DFT-PBEsol run on Ce2HfO6 (P-3m1) finished: mass per unit volume = 8.305 g cm⁻³, lattice parameter a = 3.755 Å, length of lattice vector c = 9.085 Å, mean Hf-site bond distance (CN = 8) = 2.224 Å
DFT-r2SCAN run on SnO2 (P42/nmc) finished: mass per unit volume = 7.318 g cm⁻³, average nearest-neighbor distance ⟨d_NN⟩ = 2.019 Å, lattice parameter a = 3.549 Å, length of lattice vector c = 5.429 Å, mean Sn-site bond distance (CN = 4) = 2.019 Å [measured: SnO2 (cassiterite, P42/mnm): density 6.9 g/cm³ (average for mineral)]